Calculated properties

An O atom (bonded to 3 In and 1 Ga; 2.97 Å from the defect) at an O vacancy (charge 0; the missing O was bonded to 2 In, 1 Ga and 1 Zn; nearest metals Ga at 1.6 Å, In at 1.9 Å, Zn at 2.0 Å, In at 2.3 Å and In at 3.6 Å) in amorphous InGaZnO4 (cooled at 270 K/ps) was studied in r2SCAN (remark: such values missed their lab check; a learned potential made the glass), where its ¹⁷O C_Q equals 2.13 MHz and its quadrupole asymmetry parameter η equals 0.75.